Compound; Space group; Case; Method; Remark; Lattice contribution to the thermal conductivity along a within one grain of size 100 nm [W/(m K)]; Lattice thermal conductivity along the b axis within a single 100 nm grain [W/(m K)]; Single-grain lattice thermal conductivity κl (c axis, 100 nm grain) [W/(m K)]
orthorhombic SrAlO(BO3); Pccn, No. 56; calculated at 600 K; r2SCAN; -; 1.2; 0.86; 1.7
tetragonal HgAl2Te4; I-4, No. 82; calculated at 300 K; r2SCAN+rVV10; -; 1.1; 1.1; 0.97
hexagonal Ce3MgAlS7; P63, No. 173; calculated at 600 K; r2SCAN; -; 0.76; 0.76; 1.2
orthorhombic Zr2Se; Pnnm, No. 58; calculated at 600 K; r2SCAN; "metallic, and in good metals electrons carry most of the heat; the lattice part leaves out scattering by electrons, so may be too high"; 1.8; 1.9; 3.8
orthorhombic Nb2Pd3Se8; Pbam, No. 55; calculated at 300 K; r2SCAN; -; 1.2; 0.95; 12
orthoferrite TbFeO3; -; calculated at 300 K; r2SCAN+U; -; 3.6; 3.8; 3.7
Ba3GaN3; P63/m; at 300 K; r2SCAN; -; 1.3; 1.3; 2.4
orthorhombic PbGaO(BO3); Pnma, No. 62; calculated at 600 K; r2SCAN; -; 1.2; 2.1; 1.4